the reaction Rh(MeCp)(chd)* → Rh(chd)* + (MeCp)* on Rh(211) precovered with 7.9 O per nm², 1.78 nm² cell, chd: 1,3-cyclohexadiene
functional: r²SCAN+rVV10//rev-vdW-DF2
remark: the same calculation in rev-vdW-DF2 missed its lab check on clean surfaces' barriers; the layer rearranges into a higher form than its reference, and a lower one may exist; an adsorbate's ring lies on the surface, and has nearly left its metal; the slab's lower magnetic state isn't used
energy barrier for the surface reaction from the adsorbed initial state: 0.25 eV

reaction cyclo[CH2CHCHCHCHCH]* → C6H6* + H* on Si/Ti-terminated Ti5Si3(0001)
functional: rev-vdW-DF2
remark: this method missed its lab check; the program warned about an electronic state
energy barrier for the surface reaction from the adsorbed initial state: 0.62 eV

formation of CH* and N* from HCN* on the Al/Co-terminated CoAl(110) slab with Al preadsorbed at an areal density of 14.3 nm⁻², simulation cell of 0.91 nm² in the surface plane
functional: rev-vdW-DF2
remark: this method missed its lab check on clean surfaces' barriers
energy barrier for the surface reaction from the adsorbed initial state: 0.89 eV
transition-state energy referenced to the vapor-phase reactant: -0.81 eV
change in apparent activation energy relative to the clean surface, both measured from the gas phase: -0.13 eV

reaction Mo(PhEt)2* → Mo(PhEt)* + PhEt* on Mo(110) precovered with 9.1 CO per nm², 1.75 nm² cell, PhEt: ethylbenzene
functional: RPBE//rev-vdW-DF2
remark: includes a transfer of charge that depends on the cell, and is probably overstated; the path may rise further; only an estimate, as no saddle converged
energy barrier for the surface reaction from the adsorbed initial state: 3.80 eV

reaction Al(Me-amd)Cl₂* → AlCl₂* + Me-amd* on Al-terminated Ni₂Al₃(10-11), Me-amd: N,N'-dimethylacetamidinate
functional: optB88-vdW//rev-vdW-DF2
remark: the same calculation in rev-vdW-DF2 missed its lab check; the barrier may be far too high, as the path may not begin at the reactant's lowest pose
energy barrier for the surface reaction from the adsorbed initial state: 0.61 eV
transition-state energy referenced to the vapor-phase reactant: -2.24 eV

reaction Cu(P(CH3)3)(acac)* → Cu(acac)* + P(CH3)3* on Al-terminated θ-CuAl2(001) precovered with 15.9 Al per nm², 1.83 nm² cell, acac: acetylacetonate
functional: RPBE//rev-vdW-DF2
remark: an adsorbed state may be short-lived; the top lies below the separated reactants or products
energy barrier for the surface reaction from the adsorbed initial state: -0.07 eV

reaction Ru(CH2CHCHCH2)(PhEt)* → Ru(CH2CHCHCH)(PhEt)* + H* on Ru(10-15) precovered with 5.9 CO per nm², 1.69 nm² cell, PhEt: ethylbenzene
functional: r²SCAN+rVV10//rev-vdW-DF2
remark: the same calculation in rev-vdW-DF2 missed its lab check on clean surfaces' barriers; an adsorbed state may be short-lived
energy barrier for the surface reaction from the adsorbed initial state: 0.59 eV

reaction Ta(NH3)Cp(CO)4* → Ta(NH3)Cp(CO)3* + CO* on N-terminated ε-TaN(10-11)
functional: rev-vdW-DF2
remark: this method missed its lab check
energy barrier for the surface reaction from the adsorbed initial state: 0.14 eV

reaction Ni(EtCp)2* → Ni(EtCp)* + (EtCp)* on Ni/Si-terminated NiSi(111) precovered with 3.9 CH3 per nm², simulation cell of 1.54 nm² in the surface plane
functional: RPBE//rev-vdW-DF2
remark: a lower path may have been missed; DFT didn't follow the whole path; the reactant is unbound in this method, so this means little
energy barrier for the surface reaction from the adsorbed initial state: 1.65 eV

Al(N(CH₃)₂)2Cl* → Al(N(CH₃)₂)Cl* + N(CH₃)₂* on the Al-terminated NiAl(100) surface
functional: r²SCAN+rVV10//rev-vdW-DF2
remark: the same calculation in rev-vdW-DF2 missed its lab check
energy barrier for the surface reaction from the adsorbed initial state: 0.95 eV
transition-state energy referenced to the vapor-phase reactant: -2.86 eV

elementary reaction cyclo[C(CH₂)CCCHCH]_ads → cyclo[C(CH)CCCHCH]_ads + H_ads over Al-terminated D023-type ZrAl₃(110)
functional: optB88-vdW//rev-vdW-DF2
remark: the same calculation in rev-vdW-DF2 missed its lab check
energy barrier for the surface reaction from the adsorbed initial state: 1.44 eV

cleavage of SiH₂Cl₂* into SiH₂Cl* + Cl* on a Mo₃Si(110) slab terminated by Si and pre-covered by 3.7 PF₃ per nm², simulation cell of 1.35 nm² in the surface plane
functional: RPBE//rev-vdW-DF2
remark: the layer rearranges into a higher form than its reference, and a lower one may exist; an adsorbed state may be short-lived; the reactant is unbound in this method, so this means little
energy barrier for the surface reaction from the adsorbed initial state: 0.79 eV